## BiGaTe₂ in R3̄m, #166
r2SCAN+rVV10 results
ab-plane hole mass: 0.047 m0
mh* along c: 0.092 m0

## Na2PmSmS4 in P2/m
r²SCAN results
out-of-plane hole effective mass (⊥ ab): 1.0 m0
a-axis hole effective mass: 1.7 m0
hole effective mass along the b axis: 1.7 m0

## GeVMoO6 in Pc
r2SCAN+U results
a-axis hole effective mass: 4.1 m0
hole effective mass along the b axis: 4.1 m0

## SrLaCuRuO₆ in Pc, #7
r²SCAN results
hole effective mass along the b axis: 0.62 m0
a-axis hole effective mass: 0.72 m0

## Ba₄Sn₃VO₁₂ in I4/mmm, #139
r2SCAN+U results
ab-plane hole mass: 4.3 m0
mh* along c: 4.7 m0

## C13H17FO3S in P21
r2SCAN+rVV10 results
a-axis hole effective mass: 6.0 m0
hole effective mass along the b axis: 9.3 m0

## SnGe₇Te₈ in R3m, #160
r2SCAN+rVV10 results
ab-plane hole mass: 0.15 m0
mh* along c: 0.080 m0

## GaPaBr₆ in C2/m, #12
r2SCAN+rVV10 results
mh* at 4° from [101]: 0.52 m0
mh* at 5° from [101̄]: 0.89 m0
hole effective mass along the b axis: 13 m0

## Ba₃Fe₂Ge₄O₁₄ in C2, #5
r2SCAN+U results
mh* along c: 1.6 m0
a-axis hole effective mass: 33 m0

## AuInS₂ in P6₃/mmc, #194
r²SCAN results
ab-plane hole mass: 0.85 m0
mh* along c: 0.44 m0

## CaGd₄ON₄ in I4/m, #87
r²SCAN results
ab-plane hole mass: 1.8 m0
mh* along c: 0.17 m0

## Tl₂Ac₂Ti₃O₁₀ in I4/mmm, #139
r2SCAN+rVV10 results
ab-plane hole mass: 0.71 m0

## Cs₂Cu₂ZrSe₄ in C222, #21
r2SCAN+rVV10 results
hole effective mass along the b axis: 1.5 m0
a-axis hole effective mass: 4.7 m0
mh* along c: 11 m0

## Sb₆O₇(SO₄)₂ in Ccc2, #37
r²SCAN results
mh* along c: 11 m0
hole effective mass along the b axis: 21 m0
a-axis hole effective mass: 30 m0

## RbLiMoCl₆ in C2, #5
r2SCAN+U+rVV10 results
mh* at 20° from [101̄]: 4.1 m0
mh* at 14° from [101]: 5.9 m0
hole effective mass along the b axis: 6.0 m0

## KCoHfSe₃ in P2₁/m, #11
r²SCAN results
hole effective mass along the b axis: 1.6 m0
mh* along [101]: 2.8 m0